DFT results

the reaction CH3Cl* → CH3* + Cl* on Mo(111) | rev-vdW-DF2 (remark: this method missed its lab check) | activation barrier from the adsorbed reactant 0.27 eV | energy of the transition state relative to the gas-phase reactant -0.32 eV
reaction Ru(cymene)(chd)* → Ru(cymene)* + chd* on Ru(10-15), chd: 1,3-cyclohexadiene, cymene: p-cymene | optB88-vdW//rev-vdW-DF2 (remark: the same calculation in rev-vdW-DF2 missed its lab check) | activation barrier from the adsorbed reactant 0.39 eV | energy of the transition state relative to the gas-phase reactant -5.12 eV